DFT results

r2SCAN ΔSCF gives an O atom (neighbours Ga at 1.84 Å (which has 4 O), In at 2.08 Å (6 O), In at 2.10 Å (5 O); 2.47 Å from the defect) at an O vacancy (charge 0; the missing O was bonded to 3 In and 1 Ga; nearest metals Ga at 1.7 Å, In at 2.0 Å, In at 2.5 Å, In at 2.7 Å and In at 3.2 Å) in amorphous In-Ga mixed oxide with a molar In-to-Ga ratio of 1:1 (remark: not checked against measurements; a learned potential made the glass; it may ionize in a larger cell) an O 1s XPS binding energy shift vs. the mean over O atoms in the defect-free film of -0.09 eV.
rev-vdW-DF2//r2SCAN+rVV10 gives the reaction N-H* + SiMe3(NMe2) → N-SiMe3* + HNMe2 (SiMe3(NMe2) = (dimethylamino)trimethylsilane) on AlN(0001), with NH2 on three in four of the top Al atoms and NH3 on the rest (1.00 nm² cell) (remark: not checked against measurements; the polar slab has an unscreened field) an E(adsorbed products) − E(separated reactants) of 0.28 eV, an E(separated products) − E(separated reactants) of 0.71 eV and a reaction energy for desorption of the gaseous product of 0.42 eV.
HSE06 on r2SCAN geometries gives an O atom (neighbours Ga at 1.80 Å (which has 3 O), Ga at 1.91 Å (5 O), In at 2.28 Å (6 O); 2.0 Å from the defect) at an O vacancy (charge +1; the missing O was bonded to 3 Ga; nearest metals Ga at 1.7 Å, Ga at 1.9 Å, Ga at 2.2 Å, Ga at 3.4 Å and Ga at 3.5 Å) in amorphous In-Ga oxide (In:Ga = 1:5) (remark: a learned potential made the glass; this form is never the stable one in HSE06) an integrated s spin density within the atom's PAW sphere of 0.005 electrons and a p spin population ρp inside the atom's PAW sphere of 0.064 electrons.
r2SCAN+rVV10 gives the reaction Si-CH3 + HCl → Si-Cl + CH4 of one molecule with one Si-CH3 bond in organosilicate glass (SiCOH) with one methyl group to three Si (modelled as Si30C10O55H30) (at one 1.84 Å bond picked for a low transition state, with the attacked Si bonded to 3 O and 1 C, and the leaving C to 3 H and 1 Si at angles of 110°, 111° and 112° to the bond, in the product) (remark: the glass is a bond-switching model) a Bader atomic charge Q of the attacked silicon centre of 3.20 e and a Bader effective charge of the Cl atom originating from the molecule of -0.76 e.
r2SCAN+rVV10 with HSE06 band edges + a hydrogenic model with r2SCAN's band mass predicts that interstitial Cl in zinc-blende InAs in F-43m (in the growth that favours it most, with chemical potentials relative to the elements of -1.71 eV for Cl) (remark: a lower state may be missing; not checked against measurements) has a defect formation energy at the valence band maximum (q = 0) of 2.27 eV.
HSE06 predicts that an N dangling bond bonded to three Ga in the SiO2/GaN(1-100) interfacial region (1.0 Å into the GaN from interface 1) (remark: one site in one model; this method failed its lab check on Si and SiC) has a defect level above the GaN VBM for a change of charge from 0 to -1 with atoms frozen in the initial-state geometry of 2.21 eV, an E_relax after vertical transition (0 → -1) of 0.79 eV, a defect level above the GaN VBM for a change of charge from -1 to 0 with atoms frozen in the initial-state geometry of 0.66 eV, an E_relax after vertical transition (-1 → 0) of 0.75 eV and a mass-weighted displacement ΔQ between charge states 0 and -1 of 2.1 amu^½ Å.
detailed balance with unit sticking on optB88-vdW//rev-vdW-DF2 predicts that SiI3N(C(CH3)(NCH3))(CH3) adsorbed on Si-terminated IrSi(011) (axes b < a < c) (remark: the same calculation in rev-vdW-DF2 missed its lab check on binding energies; a lower, chelated state may have been missed) has a log10 of the rate constant for desorption in s⁻¹ at 200 °C of 3.9, a log10 of the rate constant for desorption in s⁻¹ at 300 °C of 6.8 and a log10 of the rate constant for desorption in s⁻¹ at 400 °C of 8.8.
B2GP-PLYP-D3(BJ)//ωB97X-D3(BJ) gives gaseous ClNO2 (name: nitryl chloride) (remark: not checked against measurements) a VIE of 12.66 eV, an ionization energy (adiabatic, cation in loosely held pieces) of 10.60 eV, a vertical EA of 0.48 eV, an electron affinity (adiabatic, anion much stretched) of 2.58 eV and a vertical detachment energy of the anion (strongly elongated geometry) of 3.80 eV.
rev-vdW-DF2//r2SCAN+rVV10 gives the removal of one surface atom as IrCl(g) on Ir(111) slab, initially bare, with Cl surface coverage of 7.9 atoms per square nanometre (0.76 nm² cell) (remark: not checked against measurements; an upper bound) a lowest-energy removal cost among the sites examined, any ligands taken off the surface of 7.17 eV.
transition-state theory on optB88-vdW//r2SCAN+rVV10 predicts that the reaction butanal → C4H7O* + H* (by C-H scission) on H/O/TiN(111) with a full O layer on the next-layer N sites and an H:O ratio of 1:3, H sitting on O (0.93 nm² cell, gas at 10 Pa) (remark: r2SCAN+rVV10 missed its lab check on sticking probabilities; a lower path may exist; with estimated vibrations) has a log10[k(250 °C)/s⁻¹] for the adsorbed precursor state reacting of -21.0.
RPBE//rev-vdW-DF2 predicts that Co–Cl bond scission of CoCl* to Co* + Cl* over the Si termination of CoSi2(111) has an ETS − EIS, with the adsorbed reactant as initial state of 0.52 eV.
r2SCAN+rVV10 gives lanthanum-doped tetragonal HfO2 (space group P42/nmc) with La on 6.25% of its cation sites and compensating vacancies on 1.56% of its O sites (clamped to the polar phase's (111) plane at -3% biaxial strain, in its own lowest orientation, one quasi-random Hf30La2O63 cell) (remark: not checked against measurements; the tetragonal cell is distorted, and is tetragonal only on average) an orientationally averaged ε∞ of 4.74.
ωB97M-V//ωB97X-D3(BJ) gives the gas-phase dissociative electron attachment e⁻ + MoOCl(NEtMe) → MoO(NEtMe) + Cl⁻ (remark: not checked against measurements; a ground state's spin is unsure) a minimum energy thermochemically required for the reaction at 0 K of 0.88 eV.
r2SCAN on rescaled PBEsol geometries predicts that a free-standing 0.9 nm thick (111) film of Pt in Fm-3m (4 atomic layers, 300 K, current along [10-1]) (remark: not checked against measurements) has a ballistic Landauer conductance per unit width at μ − EF = -0.2 eV of 21.1 G₀/nm, a ballistic Landauer conductance per unit width at μ − EF = -0.1 eV of 21.0 G₀/nm, a ballistic Landauer conductance per unit width at μ − EF = +0.1 eV of 17.8 G₀/nm and a ballistic Landauer conductance per unit width at μ − EF = +0.2 eV of 16.9 G₀/nm.
RPBE//r2SCAN+rVV10 gives the reaction O(surface) + H2S(g) → S(surface) + H2O(g) on initially bare anatase TiO2(101), after replacing 1.7 O per nm² by S (1.16 nm² cell) (remark: not checked against measurements) a mean reaction energy between zero coverage and this coverage of 0.38 eV and a mean differential reaction energy over the coverage step from 0.9 per nm² to this coverage of 0.39 eV.
RPBE on rescaled rev-vdW-DF2 geometries predicts that Mo in place of one Sc atom in the top plane of the Sc-terminated ScSi(010) surface (axes c < a < b) (remark: the same calculation in rev-vdW-DF2 missed its lab check on pure metals; reference state: run without spin, though it may be magnetic) has a ΔE_seg (this site minus the equivalent site at 4.8 Å depth) of 0.24 eV.